Within transition-state theory on r2SCAN+rVV10, the reaction Ga-O + NH3 → Ga-NH2 + H-O of one molecule with one Ga-O bond in InGaZnO4 in the amorphous state (at one 1.84 Å bond picked as typical, with the attacked Ga bonded to 4 O, and the leaving O to 2 Ga and 1 Zn at angles of 111° and 113° to the bond) (remark: not checked against measurements; a learned potential made the glass; other bonds change too; may be several orders of magnitude too high; the search is unsure in glasses with a metal; includes the molecule's move from another atom, where it may react more easily; the attacked bond doesn't fully break; no tunnelling or back reaction) is found to have an intrinsic rate constant at 25 °C with the molecule in place at the bond (log10 of the value in s⁻¹) of -11.2.